Simulation summary

Task: estimate the rVV10 result for C6H4Br2O2Se in Pc (under an applied pressure of 1.5 GPa) (remark: doubtful).
Answer: hole mass (harmonic mean over directions) 3.967 m_e

Q: What does SG4 give for LuIn3C3 in P63/mmc?
A: The energy of formation is 0.52 eV per atom.

Task: estimate the hybrid DFT (HSE06) result for a sheet of Bi2O2ClBr.
Answer: calculated band gap 3.47 eV

Task: estimate the hybrid DFT (HSE06) result for Sn2Zn3Te2O3 in P1.
Answer: density 5.775 g/cm³, mean distance to the nearest neighbour 2.115 Å, lattice constant a 5.995 Å, lattice constant b 6.412 Å, lattice constant c 6.446 Å and mean distance from the Sn site to its first shell of neighbours 2.464 Å